Crystal & Space group & Method & Remark & Result \\
\hline
CaYbInSe4 & Pnma & r2SCAN+rVV10 & - & d$_{NN}$(In–Se) 2.55 Å; d$_{NN}$(Yb–Se) 2.84 Å; d$_{NN}$(Ca–Se) 2.91 Å \\
MoPbCsF$_{6}$ & Imma & r2SCAN+U & - & magnetization 0.20 T \\
Pt$_{5}$HfSc$_{4}$ & P4/mmm & r²SCAN & metallic, and in good metals electrons carry most of the heat & Pugh ratio (K/G) 3.41; longitudinal sound velocity 4.05 km/s; shear sound velocity 1.86 km/s; mean sound speed 2.10 km/s; θ$_{Debye}$ 238 K; minimum lattice thermal conductivity 0.63 W/m-K \\
Fr$_{5}$HCl$_{4}$ & Immm & r2SCAN+rVV10 shifted to the HSE06 gap & - & refractive index for 589 nm light polarised parallel to the a-axis 1.67; index of refraction for b-polarized light (589 nm) 1.68; refractive index n$_{c}$ at 589 nm 1.67 \\
UK$_{3}$Sb$_{3}$Se$_{8}$ & R-3m & r2SCAN+rVV10 shifted to the HSE06 gap & - & refractive index in the long-wavelength limit 2.82; electronic dielectric constant 7.94; RI at 589 nm 3.22; birefringence Δn at long wavelengths 0.387; optical birefringence at 589 nm 0.633; E$_{onset}$ (direct absorption, α = 1/μm) 2.24 eV \\
InZn$_{2}$F$_{8}$ & P-1 & r2SCAN+rVV10 shifted to the HSE06 gap & - & calculated onset–gap separation (E$_{onset}$ − E$_{gap}$) 0.01 eV; E$_{onset}$ (direct absorption, α = 10/μm) 0.76 eV; direct contribution to the absorption coefficient at 589 nm 17 per μm; photovoltaic efficiency limit of a 0.5 μm film from direct optical transitions 23.8 % \\
K4AtBr3 & Cmmm & r2SCAN shifted to the HSE06 gap + spin-orbit coupling & - & E$_{onset}$ (direct absorption, α = 1/μm) 4.02 eV; calculated onset–gap separation (E$_{onset}$ − E$_{gap}$) 0.22 eV; E$_{onset}$ (direct absorption, α = 10/μm) 5.47 eV; direct contribution to the absorption coefficient at 589 nm 0.00 per μm; photovoltaic efficiency limit of a 0.5 μm film from direct optical transitions 0.1 % \\
IrNdBa$_{2}$O$_{6}$ & Fm-3m & r²SCAN & - & L* value 49; a* (CIELAB colour) 0.00; b* coordinate in CIELAB colour space -13; C* (CIELAB color) 13 \\
GaAuTi$_{4}$C$_{2}$ & P-6m2 & r²SCAN & - & average volume per atom 13.7 A^3/atom \\
TiTlCsCl$_{6}$ & P312 & r2SCAN+rVV10 & - & density of states effective mass for electrons 20 m₀; effective density of states at the conduction band edge at 300 K 2.2e+21 cm^-3; energy difference between the first and second conduction bands 0.00 eV; effective mass of a hole (m*$_{h}$) 6.2 m₀; density-of-states mass m$_{d}$* for holes 6.7 m₀; valence band effective density of states N$_{v}$ at 300 K 4.4e+20 cm^-3 \\
BeK$_{4}$O$_{3}$ & P-1 & r²SCAN & - & effective mass of electrons at an angle of 11° to [110] 0.51 m₀; effective mass of electrons at an angle of 7° to [1−10] 0.55 m₀; electron effective mass along a direction 8° from the reciprocal axis c* 0.56 m₀ \\
Nb2Mo2C3 & C2/m & r²SCAN & - & absorptive part of the interband relative permittivity at 0.5 eV 49; absorptive part of the interband relative permittivity at 0.75 eV 40; absorptive part of the interband relative permittivity at 1 eV 44; absorptive part of the interband relative permittivity at 1.25 eV 40; absorptive part of the interband relative permittivity at 1.5 eV 32; absorptive part of the interband relative permittivity at 2 eV 27 \\